Calculations on the reaction O-H* + O-Y(OH)2* → (O)2Y(OH)* + H2O (condensation; following O-H* + YCp3 → O-Y(C5H5)2* + CpH and then O-Y(C5H5)2* + H2O → O-Y(C5H5)(OH)* + CpH and then O-Y(C5H5)(OH)* + H2O → O-Y(OH)2* + CpH; the grafted Y is bonded to two O and one OH of the surface) on SiO2 (amorphous, OH coverage 4.1 nm⁻²) (1.45 nm² cell) with r2SCAN+rVV10 (remark: a surface group had already gained or lost an atom, unlike in the equation; one patch of a glass that a learned potential made; the starting fragment isn't quite the equation's; charges from the smooth valence density) yield an effective Bader charge at the TS geometry of the H atom taking part in the reaction of 0.68 e and an effective Bader charge at the TS geometry of the Y atom taking part in the reaction of 2.31 e.
Calculations on the reaction O-H* + AlMe3 → O-AlMe2* + CH4 (first ligand exchange) on AlN(10-10), with one OH on each top Al and one H on each top N (0.93 nm² cell) with r2SCAN+rVV10 (remark: charges from the smooth valence density) yield an effective Bader charge at the TS geometry of the H atom taking part in the reaction of 0.59 e, an effective Bader charge at the TS geometry of the Al atom taking part in the reaction of 2.35 e and an effective Bader charge at the TS geometry of the C atom taking part in the reaction of -0.55 e.